When GaAlNb₆C₂ [Amm2, no. 38] (+3% biaxial strain in the (010) plane) is calculated with DFT (PBEsol) (remark: doubtful: the average over energy may be far from the value at the Fermi level itself, and can even change the other way), the density of states within about 0.2 eV of the Fermi level is 0.449 states/eV per atom.

When Sc3Te2S2 [C2/m] is calculated with MS0, the density of states within about 0.2 eV of the Fermi level is 0.301 states/eV per atom.

We ran DFT (PBEsol) on SnTi₃ [Pm3̄m, no. 221] (-0.8% biaxial strain in the (001) plane) (remark: doubtful: the average over energy may be far from the value at the Fermi level itself, and can even change the other way) and found that its density of states within about 0.2 eV of the Fermi level is 1.437 states/eV per atom.

When CuAu₂Ge₄ [R3̄m, no. 166] is calculated with hybrid DFT (HSE06), the density of states within about 0.2 eV of the Fermi level is 0.359 states/eV per atom.

When A15 Nb₃Si (+1.2% biaxial strain in the (111) plane) is calculated with vdW-DF2, the density of states within about 0.2 eV of the Fermi level is 1.376 states/eV per atom.

When W4MoN5 [P-6m2] (-1.5% biaxial strain in the (11-20) plane) is calculated with DFT (PBEsol), the density of states within about 0.2 eV of the Fermi level is 0.516 states/eV per atom, the energy relative to the unstrained cell is 11.82 meV/atom and the mean in-plane stress, positive in tension is -12.58 GPa.

When CoHf₆Se₂ [P6̄2m, no. 189] (+0.8% uniaxial strain along [1-100]) is calculated with rVV10, the density of states within about 0.2 eV of the Fermi level is 0.567 states/eV per atom, the energy relative to the unstrained cell is 0.558 meV/atom and the uniaxial stress, positive in tension is 1.145 GPa.

We ran LDA (VWN) on Mg4Pt2Ag [R-3m] and found that its density of states within about 0.2 eV of the Fermi level is 0.351 states/eV per atom.

When Ni₂PdLu₃ [P4/mmm, no. 123] (-2% biaxial strain in the (100) plane) is calculated with r2SCAN+rVV10, the density of states within about 0.2 eV of the Fermi level is 0.556 states/eV per atom, the energy relative to the unstrained cell is 8.142 meV/atom and the mean in-plane stress, positive in tension is -3.694 GPa.

We ran revTPSS on ordered VSi₀.₅Ge₀.₅ [Pmmm, no. 47] and found that its density of states within about 0.2 eV of the Fermi level is 0.709 states/eV per atom and its mean Fermi velocity is 4.227 10⁵ m/s.

When Ca6Cd2N [Fm-3m] is calculated with r2SCAN+SOC, the density of states within about 0.2 eV of the Fermi level is 0.716 states/eV per atom.

When TbSF [P4/nmm, no. 129] is calculated with DFT (LDA), the density of states within about 0.2 eV of the Fermi level is 3.813 states/eV per atom, the spin polarisation near the Fermi level is -100 % and the largest spin moment on one atom is 5.876 μB.